Calculated properties

formula & case & functional & remark & size of the quadrupole coupling C_Q of ¹¹⁵In (mean over the 32 sites where it's bonded to 4 O) [MHz] & size of the quadrupole coupling C_Q of ¹¹⁵In (mean over the 14 sites where it's bonded to 5 O) [MHz] \\
\hline
InGaZnO$_4$ in the amorphous phase & metal with a share of the trapped electrons at interstitial H (charge -1; with two electrons trapped on metals) & DFT-r2SCAN & such values missed their lab check, which had only other elements; a learned potential made the glass; some sites may ionize in a larger cell; some sites aren't minima in HSE06; most sites include a lasting rearrangement of the glass; most sites are probably less stable than at charge +1 & 268 & 208 \\